First-principles data

rhombohedral In2CS [#160]; r2SCAN+SOC (remark: doubtful: so small a gap may close between the k-points); theoretical bandgap energy 0.02 eV
monoclinic ordered AgInSe0.5Te1.5 [#5], biaxially strained by -1.2% in the (001) plane; B3LYP; theoretical bandgap energy 1.28 eV
orthorhombic ordered In0.5Al0.25Ga0.25P0.75As0.25 [#25]; GGA-PBE; longest In–neighbour distance in the first coordination sphere 2.633 angstrom
Sb2FeNiS2 [Pm]; GGA-PBE (remark: doubtful); volumetric mass density 6.637 g/cc; average nearest-neighbor distance ⟨dNN⟩ 2.395 angstrom; a-axis lattice constant 4.887 angstrom; b-axis lattice constant 3.691 angstrom; lattice constant c 5.855 angstrom; conventional unit-cell parameter β 90.27 °
4H-ZnS [P63mc], +1.6% biaxial strain in the (10-10) plane, other dimensions held; PET-OMat-S+D3(BJ) (machine-learned potential); strain-induced change in total energy 5.211 meV per atom; mean biaxial stress (tension positive) 2.628 GPa
FeB-type NiY, under 5 GPa; GGA-PBEsol; electronic density of states near the Fermi level (within about 0.2 eV) 0.712 states/eV per atom; melting point 1402 K [lab value: NiY (FeB type, Pnma) at ambient pressure: melting point 1070 °C]
hexagonal VLaSe4 [#187]; LDA; net magnetization 0.34 Bohr magnetons per atom
Zn2STe [P3m1]; LDA; volume per atom 23.2 Å^3/atom
NaCrO2 [C2/m]; LDA (VWN)+U; net magnetization 0.00 Bohr magnetons per atom
KMgBO3 [P63/mmc]; GGA-PBEsol; volumetric mass density 3.081 g/cc; average nearest-neighbor distance ⟨dNN⟩ 1.722 angstrom; a-axis lattice constant 5.222 angstrom; lattice constant c 5.579 angstrom; mean K-site bond distance (CN = 8) 2.657 angstrom [lab value: KMgBO3 (P213): density 2.543 g/cm³ (powder, X-ray density, X-ray diffraction)]
monoclinic palladium(II) selenate [#15]; GGA-PBE; theoretical smallest direct gap 1.496 eV
YLaGeI2, two-dimensional (2D) nanosheet, +1.5% equibiaxial in-plane strain; PW91+SOC (remark: doubtful); E_vac − E_VBM 4.85 eV
trigonal Zn3SeTe2 [#164]; MACE-MPA-0 (machine-learned potential); formation energy per atom -0.27 eV/atom
orthorhombic Zr2CN [#59]; SCAN; electronic density of states near the Fermi level (within about 0.4 eV) 0.216 states/eV per atom
ordered GaSe0.5S0.5, two-dimensional (2D) nanosheet, -0.5% equibiaxial in-plane strain; GGA-PBE (remark: doubtful); E_vac − E_VBM 6.16 eV
GeSe, sheet, -0.8% uniaxial strain in its plane, at right angles to a shortest lattice vector; GGA-PBEsol (remark: doubtful); harmonic average of the effective mass of holes over crystal directions 1.583 m_e